According to MACE-MPA-0 (machine-learned potential), Sc3NO3 (P21/m) has a bulk modulus of 160 GPa.

At the DFT-r2SCAN level, a (100) slab of NiPt2W (film thickness ca. 10 Å, Miller indices {110} in the underlying tetragonal lattice, Co substitution at the outermost Ni positions) (remark: doubtful) shows a work function of 5.24 eV.

At the DFT-PBEsol level, W3VTa2 (P4/mmm) shows a density of states within about 0.2 eV of the Fermi level of 0.763 states/eV per atom, a shear modulus (Hill average) of 70.87 GPa, a Young's modulus (Hill average) of 195.0 GPa, an elastic constant C11 of 376.9 GPa, an elastic constant C12 of 199.7 GPa and an elastic constant C13 of 203.3 GPa.

At the optB86b-vdW+SOC level, the (001) surface of CmAs (Fm-3m) (11.6 Å film) shows a work function of 3.95 eV.

At the DD-r²SCANH level, a neutral C vacancy defect (site 2 of 6) in TiSi2C3 (Cm) (48 atoms per supercell) shows a computed widest gap near the Fermi level of 0.951 eV, a computed gap between filled and empty levels of 0.951 eV, a net spin moment of the cell of 2 μB and a largest spin moment on one atom of 0.538 μB.

According to DFT (LDA), a neutral Mn vacancy defect in Al5Mn2 (R-3m) (28 atoms per supercell) has a density of states within about 0.4 eV of the Fermi level of 0.461 states/eV per atom.

At the HSE03 level, FeCr4Nb5 (P4/mmm) shows a density of states within about 0.2 eV of the Fermi level of 0.897 states/eV per atom, a spin polarisation near the Fermi level of -34.88 % and a largest spin moment on one atom of 2.471 μB.

At the DFT-PBEsol level, the GaRh3 (100) surface (Pmmn) (d_slab = 8.7 Å) shows a surface energy of 1.90 J/m2.